Calculated properties

GaN (gallium(III) nitride), N-site vacancy, charge +2, spin 1/2, about C3v symmetry, nucleus: Ga with 4 N at 1.93 to 1.98 Å, 3.05 Å from the atom with the most spin, mean of 6 alike by HSE06 (remark: this charge is never the stable one) => e²qQ/h for ⁶⁹Ga 12.7 MHz, nuclear quadrupole coupling asymmetry η 0.46, Voronoi atomic spin population ρ 0.003 electrons, s-orbital spin population in the atom's PAW sphere 0.001 electrons, PAW-sphere p spin population of the atom 0.002 electrons, d-orbital spin population in the atom's PAW sphere 0.001 electrons